Formula & Symmetry & Case & Theory & Remark & Result \\
\hline
2H-NbS2 & P63/mmc & -2% uniaxial strain along [11-20] & r2SCAN+D3(BJ) & - & density of states within about 0.2 eV of the Fermi level 0.850 states/eV per atom; energy relative to the unstrained cell 4.172 meV/atom; uniaxial stress, positive in tension -3.501 GPa \\
Ir3Ta3Ge2Si & P-62m & - & LAK & doubtful: the average over energy may be far from the value at the Fermi level itself, and can even change the other way & density of states within about 0.2 eV of the Fermi level 0.738 states/eV per atom \\
TiSi3VC5 & P3m1 & on the lattice of TiSi3TaC5 & r²SCAN & - & density of states within about 0.2 eV of the Fermi level 0.231 states/eV per atom; spin polarisation near the Fermi level -35.43 %; largest spin moment on one atom 0.421 μB \\
Mg2Hf2Sc & I4/mmm & - & HSE06 & - & density of states within about 0.2 eV of the Fermi level 0.660 states/eV per atom \\